| compound | system | method | remark | ⁷¹Ga quadrupolar coupling constant C_Q [MHz] |
|---|---|---|---|---|
| amorphous InGaZnO₄ generated with a cooling rate of 3 K/ps | Ga atom (bonded to 4 O at 1.82 to 1.94 Å), defect-free, quenched sample 1 | LAK on r2SCAN geometries | such values missed their lab check; a learned potential made the glass | 19.2 |